r2SCAN meta-GGA run on TaW (Cmmm) finished: ħω of the lowest plasmon = 21.73 eV
r2SCAN with HSE06 band edges run on GaAl2N3 (Cm), aluminum self-interstitial (Al_i) finished: transition level (+1/+3) above Ev = 2.65 eV, transition level (+1/+3) below Ec = 2.03 eV, transition level (-1/+1) above Ev = 4.31 eV, transition level (-1/+1) below Ec = 0.38 eV
r2SCAN meta-GGA run on Ba4IrGa3 (Pmm2), 193Ir Mössbauer spectrum finished: Mössbauer quadrupole splitting of iridium = 2.95 mm/s, electric field gradient Vzz at Ir = 17.3 ×10²¹ V/m², electric field gradient asymmetry η at the iridium nucleus = 0.83
r2SCAN meta-GGA run on IrCu3Zn4 (Pmma), 193Ir Mössbauer spectrum finished: Mössbauer quadrupole splitting of iridium = 1.72 mm/s, electric field gradient Vzz at Ir = 10.8 ×10²¹ V/m², electric field gradient asymmetry η at the iridium nucleus = 0.42
r2SCAN meta-GGA run on Ba2Pd6AuB (R-3m) finished: electric field gradient Vzz at Au = -37.1 ×10²¹ V/m², electric field gradient asymmetry η at the gold nucleus = 0.00, unsigned quadrupole coupling constant (QCC) of Au = 490 MHz, maximum gold nuclear quadrupole resonance (NQR) frequency = 245 MHz
r2SCAN meta-GGA run on CaIn4Ga2 (P4/nbm) finished: hull distance = 14 meV/atom
r2SCAN meta-GGA run on NaRe2O2F6 (C2/m) finished: visible light transmission (VLT) through a 10 nm film = 81 %
r2SCAN+rVV10 run on Rb2NpS2Cl2 (I4/mmm) finished: total magnetic moment per atom = 0.00 Bohr magnetons per atom
r2SCAN meta-GGA run on Ti4VZn5 (Pmmm) finished: hull distance = 25 meV/atom, DOS at EF = 0.50 per eV per atom, bare linear specific-heat coefficient γb = 11.9 mJ/(mol K²)
GW (G0W0@r2SCAN) run on CuGa2AsTe2 (I-4m2) finished: calculated smallest valence-to-conduction band separation at the same k-point = 0.97 eV, calculated band gap with SOC = 0.83 eV, calculated min. direct gap (incl. SOC) = 0.83 eV
r2SCAN+rVV10 run on HgIn2IBr (C2/m) finished: electric field gradient Vzz at Hg = -5.48 ×10²¹ V/m², electric field gradient asymmetry η at the mercury nucleus = 0.41, unsigned quadrupole coupling constant (QCC) of Hg = 51.3 MHz, maximum mercury nuclear quadrupole resonance (NQR) frequency = 26.4 MHz
r2SCAN + spin-orbit coupling run on Co2PdPt3 (P-3m1) finished: Pd orbital moment for magnetization along the c axis = 0.005 μ_B, Pt orbital moment for magnetization along the c axis = 0.048 μ_B, μ_orb of Pd (spins ∥ a) = 0.010 μ_B, μ_orb of Pt (spins ∥ a) = 0.078 μ_B
r2SCAN with HSE06 band edges run on Cd2(SO4)(OH)2 (C2/c), vanadium-for-cadmium substitution finished: unpaired electron number in the q = +3 state = 0.00
r2SCAN meta-GGA run on RhAuZn (P63/mmc) finished: electric field gradient Vzz at Au = -3.61 ×10²¹ V/m², electric field gradient asymmetry η at the gold nucleus = 0.00, unsigned quadrupole coupling constant (QCC) of Au = 47.7 MHz, maximum gold nuclear quadrupole resonance (NQR) frequency = 23.9 MHz
r2SCAN meta-GGA run on CaLaPd2Pt6B2 (P6/mmm) finished: electric field gradient Vzz at Pt = -24.5 ×10²¹ V/m², electric field gradient asymmetry η at the platinum nucleus = 0.54, unsigned quadrupole coupling constant (QCC) of B = 0.389 MHz, maximum boron nuclear quadrupole resonance (NQR) frequency = 0.194 MHz
r2SCAN meta-GGA run on YPdPtAg (Pmmm) finished: electric field gradient Vzz at Pt = -20.2 ×10²¹ V/m², electric field gradient asymmetry η at the platinum nucleus = 0.36
r2SCAN meta-GGA run on Ba2MgAgAu (P4/nmm), 197Au Mössbauer spectrum finished: Mössbauer quadrupole splitting of gold = 0.34 mm/s, electric field gradient Vzz at Au = 3.17 ×10²¹ V/m², electric field gradient asymmetry η at the gold nucleus = 0.00
r2SCAN+rVV10 run on Na2Se(111)/KMgH3(100) finished: ideal work of separation (W_sep) = 0.56 J/m^2, interface dipole = -0.75 eV
HSE06 + spin-orbit coupling run on Ba3TeS2 (P-3m1) finished: intrinsic carrier density at 900 K = 3e+14 cm⁻³
r2SCAN meta-GGA run on LaScPt2Zn (I-4m2) finished: electric field gradient Vzz at Pt = -31.4 ×10²¹ V/m², electric field gradient asymmetry η at the platinum nucleus = 0.99
HSE06 + spin-orbit coupling run on C8H7CuO2S (Pc), holes finished: maximum S²σ/τ at 300 K = 4.0 ×10¹⁰ W/(m K² s), maximum S²σ/τ at 600 K = 7.6 ×10¹⁰ W/(m K² s), maximum S²σ/τ at 900 K = 11 ×10¹⁰ W/(m K² s)
r2SCAN with HSE06 band edges run on Ba3Y2O6 (I4/mmm), lanthanum-for-barium substitution (La_Ba), 2a position (0, 0, 0), optimal growth conditions for forming this defect (remark: further charges may be stable) finished: E_form (EF at midgap) = -1.67 eV
r2SCAN with HSE06 band edges run on AgSnO(PO4) (C2/c), silver self-interstitial (Ag_i), host decomposition products as atomic reservoirs (remark: further charges may be stable) finished: energy of formation for net charge +1 with the electron chemical potential at the VBM = 0.41 eV
r2SCAN meta-GGA run on Sc2Ir5ZnSi2 (P4/mbm) finished: electric field gradient asymmetry η at the silicon nucleus = 0.46